{"compound": "orthorhombic RbCa2Cl5", "space_group": "Immm, no. 71", "system": "at 3 GPa", "method": "ωB97X", "computed bandgap [eV]": 11.40}